First-principles data

| Compound | Space group | Functional | Spectral reflectance R(λ) at 450 nm [%] | Spectral reflectance R(λ) at 550 nm [%] | Spectral reflectance R(λ) at 633 nm [%] | Spectral reflectance R(λ) at 650 nm [%] |
|---|---|---|---|---|---|---|
| SrCa2LaCo | P4/mmm | DFT-r2SCAN | 49 | 53 | 53 | 54 |